First-principles data

formula  space group  system  functional  remark  change in net spin moment caused by a single vacancy [μB]
AgInSeS  #24  neutral indium vacancy  r2SCAN  -  0.00
BaPdS2  #63  neutral palladium vacancy  r2SCAN+rVV10  -  0.00
Y2GaCrO6  #14  neutral gallium vacancy  r2SCAN  -  -3
Sc4CoPt3  #47  neutral platinum vacancy  r2SCAN  -  0.00
zinc-blende ZnS  -  neutral sulfur vacancy  r2SCAN  -  0.00
Ti5SiSb2  #140  neutral titanium vacancy  PBEsol  -  0.00
Dy2CdS4  #227  neutral sulfur vacancy  r2SCAN+rVV10  4f moments left out  0.00
anosovite-type tantalum(V) nitride  -  neutral tantalum vacancy  r2SCAN  -  1